Calculated properties

We ran HSE06 hybrid DFT on an O vacancy with added Se near the interface of amorphous SiO2 on amorphous InGaZnO4 (model 2) (0.5 Å into the amorphous InGaZnO4 from interface 1) (remark: one site in one model; includes a wider rearrangement of the stack; a lower structure may be missing; not checked against measurements) and found that its E_bind of Se (isolated-atom reference, positive = stable against loss of the atom), same charge +2 with and without the atom is 2.05 eV, its binding energy of Se relative to a free Se atom (positive if bound), Fermi level at the VBM of amorphous InGaZnO4 is 2.05 eV, its Se binding energy with E_F at midgap of a-InGaZnO4 (free-atom reference, positive = bound) is 2.05 eV and its Se binding energy with E_F at the conduction band edge of a-InGaZnO4 (free-atom reference, positive = bound) is 3.98 eV. When defect complex of an oxygen vacancy and an added selenium atom near the a-Al2O3/a-InGaZnO4 heterointerface (0.6 Å into the amorphous Al2O3 from interface 1) is calculated with HISS (remark: one site in one model; a lower structure may be missing; the passivant doesn't stay bonded at the defect; includes a wider rearrangement of the stack; its depth differs with its charge; not checked against measurements), the binding energy of Se relative to a free Se atom (positive if bound), Fermi level at the VBM of amorphous InGaZnO4 is 4.14 eV and the Se binding energy with E_F at midgap of a-InGaZnO4 (free-atom reference, positive = bound) is 0.59 eV.